According to r2SCAN meta-GGA, SrIrZn₃ (C2/m, no. 12) has a DOS(EF) (with SOC) of 0.46 per eV per atom.

According to r2SCAN + SOC, C₃H₅N₃O₅Sr (Ima2, no. 46) has a valence-band spin splitting of 1 meV and a spin splitting ΔCB of 0.00 meV.